crystal	space group	method	remark	result
Na3LiH4Se4	P1	r²SCAN+D3(BJ)	doubtful	m_h* (harmonic average over directions) 1.181 m₀
Ga2Al4P3Sb3	P-4m2	AM05	-	m_h* (harmonic average over directions) 0.189 m₀
BiSb3S4Te2	Cm	r²SCAN+D3(BJ)	-	m_h* (harmonic average over directions) 0.649 m₀; VRH shear modulus G 18.02 GPa; polycrystalline Young's modulus (Hill) 44.76 GPa; largest normal-mode wavenumber at the simulation cell's Brillouin-zone center 263.0 1/cm; Poisson's ratio (Hill) 0.242
Al4CO4	I-4	TASK	-	m_h* (harmonic average over directions) 5.214 m₀
Zn6S3Te2Se	C2	PBEsol	-	m_h* (harmonic average over directions) 0.271 m₀; VRH shear modulus G 28.99 GPa; polycrystalline Young's modulus (Hill) 75.63 GPa; largest normal-mode wavenumber at the simulation cell's Brillouin-zone center 294.2 1/cm; energy of mixing ΔE_mix (reference states: Zn2STe and Zn2SSe, both in space group P-4m2) 3.290 meV/atom; Poisson's ratio (Hill) 0.304
Cs2GeCl5Br	I4mm	PBEsol	doubtful	m_h* (harmonic average over directions) 1.384 m₀
BaMgPH	P3m1	optB88-vdW	-	m_h* (harmonic average over directions) 0.588 m₀
CsZnSb	P63/mmc	r²SCAN	-	m_h* (harmonic average over directions) 0.116 m₀
Tl2SeSO5	P1	PBEsol	-	m_h* (harmonic average over directions) 1.466 m₀; VRH shear modulus G 5.95 GPa; polycrystalline Young's modulus (Hill) 16.09 GPa; Poisson's ratio (Hill) 0.353; longitudinal sound velocity v_l (polycrystalline) 2.108 km s⁻¹
AgRhS2	R3m	r²SCAN	doubtful	m_h* (harmonic average over directions) 1.845 m₀
Sr2Y2NaAgSe6	Amm2	r²SCAN+SOC	-	m_h* (harmonic average over directions) 0.515 m₀
Ga5P4Sb	I-4m2	TASK	-	m_h* (harmonic average over directions) 0.234 m₀